DFT results

cluster of 6 Mg atoms on α-cristobalite SiO2(101) with 4.9 surface F per nm², lowest-energy flat-lying configuration / r²SCAN+rVV10 (remark: the flat form isn't level) / closest Mg···Mg contact within the cluster: 3.09 Å / distance to the nearest surface F atom: 3.25 Å / cluster charge by Bader (QTAIM) partitioning: 0.22 e / net spin magnetisation of the cluster by Hirshfeld partitioning: 0.0 μ_B / E_adh, frozen free-cluster reference (positive = bound): 0.51 eV